Simulation summary

compound & space group & method & result \\
\hline
Ti$_{2}$Ge$_{3}$Si & C222$_{1}$, No. 20 & DFT (r2SCAN) & magnetic moment per atom 0.00 μ_B/atom \\
Sr$_{7}$Si$_{21}$N$_{32}$ & Pm, No. 6 & DFT (r2SCAN) & average volume per atom 12.1 Å³/atom \\
AlTi$_{2}$VO$_{6}$ & R3, No. 146 & DFT (r2SCAN) & average volume per atom 9.9 Å³/atom \\
GeSi$_{11}$C$_{12}$ & Pm, No. 6 & HSE06+D3 & calculated band gap including spin-orbit coupling 3.07 eV; E$_{hull}$ (compound itself excluded from the hull) 32 meV/atom \\
Hf3PdPtAuAl2Sb & P3m1 & hybrid DFT (HSE06) & calculated E$_{g}$ (direct) 0.65 eV; calculated band gap including spin-orbit coupling 0.55 eV \\
Ca$_{2}$LaGa$_{2}$ZrSi$_{2}$BO$_{14}$ & C2, No. 5 & hybrid DFT (HSE06) & calculated electronic band gap 6.03 eV \\
(01$\bar{1}$2) SrCu$_{9}$Al$_{4}$ surface & R3c, No. 161 & DFT (r2SCAN) & surface formation energy 1.40 J m⁻² \\
La$_{3}$CuSiSe$_{7}$ & P6$_{3}$, No. 173 & r²SCAN+rVV10 & magnetic moment per atom 0.00 μ_B/atom \\
Pt$_{6}$SnBi & P4mm, No. 99 & DFT (r2SCAN) & incompressibility 155 GPa \\
RbSr$_{7}$Cu$_{4}$(AsO$_{4}$)$_{7}$(SO$_{4}$) & Pm, No. 6 & r²SCAN+U & magnetic moment per atom 0.00 μ_B/atom \\
ReIrAl3 & I41/amd & revTPSS & formation enthalpy -0.50 eV per atom \\
Au2Ti5Sn17O48 & C2 & r²SCANh & average volume per atom 11.7 Å³/atom \\